With r²SCAN, we obtain for an O atom (bonded to 3 Ga; 3.97 Å from the defect) at interstitial H (charge -1; as a hydroxyl; nearest metals Ga at 2.3 Å, Ga at 2.5 Å, Ga at 2.5 Å, Ga at 2.6 Å and In at 3.0 Å) in amorphous In-Ga oxide (In:Ga = 1:2) (remark: not checked against measurements; a learned potential made the glass; metals trap two of the electrons, and in HSE06 such forms are almost never as stable as charge +1; includes a lasting rearrangement of the glass; without the cell's charged background, about 0.2 eV higher per unit of positive charge; with the core hole its sign may differ) an initial-state O 1s binding energy relative to the average for oxygen in the defect-free film of 0.13 eV and an O 1s binding energy shift in the initial-state approximation, relative to the same atom without the defect of -0.12 eV.
With HSE, we obtain for the (Cl$_\text{O}$ + Sc$_\text{Zr}$) complex in monoclinic ZrO$_{2}$ (charge +1, spin 1/2, on the O site with 3 Zr at a mean 2.09 Å, about C1 symmetry, nucleus: Sc with 6 O at 2.01 to 2.30 Å and 1 Cl at 2.41 Å, part of the defect, 2.3 Å from the atom with the most spin) (remark: transition-metal guests' couplings missed their lab check; this charge is never the stable one) a ⁴⁵Sc principal hyperfine coupling constant (smallest in magnitude) of -7.17 MHz, a middle-magnitude principal ⁴⁵Sc HFCC of -8.36 MHz, a principal ⁴⁵Sc hyperfine coupling constant (largest in magnitude) of -9.19 MHz and a core-polarisation contribution to A$_{iso}$(⁴⁵Sc) of 0.77 MHz.